DFT results

Fm-3m YSe(100) on I41/a BaWO4(001) / r²SCAN+rVV10 with HSE06 band edges (remark: this method failed a lab check: a barrier's change between two metals on one substrate) / Schottky barrier Φn: 0.58 eV / Schottky barrier Φp: 5.64 eV
R-3m Ba2NF(0001) on R-3c Al2O3(0001) / r²SCAN+rVV10 with HSE06 band edges / valence band step from Al₂O₃ to Ba₂NF: 3.82 eV / conduction band step from Al₂O₃ to Ba₂NF: -2.54 eV
Mo₂N–β-Ga₂O₃(001) interface / r2SCAN meta-GGA / interface energy per unit area: 1.14 J m⁻²
Ir₃Si₄(100) on ScRh₃(100) / r²SCAN+rVV10 / work of separation per unit area: 5.40 J m⁻² / minimum distance across the interface d_min: 2.22 Å / contact potential across the interface: -0.28 eV
TiSi(001) on a RbO(011) substrate / r²SCAN+rVV10 with HSE06 band edges (remark: this method failed a lab check: a barrier's change between two metals on one substrate) / Schottky barrier Φn: 1.01 eV / Schottky barrier Φp: 2.49 eV
CaO(100) on AlInN₂(010) [wurtzite (10-10)] / r²SCAN+rVV10 / work of separation per unit area: 1.10 J m⁻² / minimum distance across the interface d_min: 2.23 Å / interface dipole: -1.93 eV
P3121 GaPO4(0001) on R-3c AlF3(0001) / r²SCAN+rVV10 / work of separation per unit area: 2.60 J m⁻² / minimum distance across the interface d_min: 1.76 Å / interface dipole: -0.25 eV
crystalline IrW/a-HfSiO₄ gate stack / r²SCAN with HSE06 band edges (remark: a learned potential made the glass; doubtful) / Schottky barrier Φp: 4.098 eV